Compound, Symmetry, System, Functional, Remark, Result
monoclinic HfO2, -, "pair made of a Sc atom occupying a Hf lattice site and Cu in an interstitial position, charge +2, atom: Sc with 7 O at 2.04 to 2.30 Å and 1 Cu at 2.55 Å, part of the defect", PBEsol ΔSCF on r2SCAN geometries, "such values missed their lab check, which had only other elements", core-level Sc 2p binding-energy shift (relative to Sc on Hf's site at charge -1) 0.57 eV
wurtzite GaN, -, "pair made of a Sc atom occupying a Ga lattice site and H in an interstitial position, charge +1, atom: Sc with 4 N at 2.04 to 2.15 Å, part of the defect", HSE06 ΔSCF on r2SCAN geometries, "such values missed their lab check, which had only other elements", core-level Sc 2p binding-energy shift (relative to Sc on Ga's site at charge 0) 1.06 eV
ordered Hf0.5Zr0.5O2, #7, "pair made of a Sc atom occupying a Hf lattice site and H in an interstitial position, polar orthorhombic phase, Hf and Zr in alternate (001) planes, charge -2, atom: Sc with 7 O at 2.13 to 2.41 Å, part of the defect", r2SCAN ΔSCF, "such values missed their lab check, which had only other elements", core-level Sc 2p binding-energy shift (relative to Sc on Hf's site at charge -1) 0.05 eV; initial-state part of the Sc 2p shift (relative to Sc on Hf's site at charge -1) 0.15 eV; final-state (screening) part of the Sc 2p shift (relative to Sc on Hf's site at charge -1) -0.10 eV
cubic Sc2O3, -, "Zr atom occupying a Sc lattice site, charge +1, on the Sc site with 6 O at 2.08 to 2.16 Å, atom: Sc with 6 O at 2.08 to 2.16 Å, 3.3 Å from the defect", HSE06 ΔSCF on r2SCAN geometries, "such values missed their lab check, which had only other elements", core-level Sc 2p binding-energy shift (relative to the same site in the perfect crystal) 0.32 eV; core-level Sc 2p binding-energy shift (relative to the mean over Sc's sites in the perfect crystal) 0.41 eV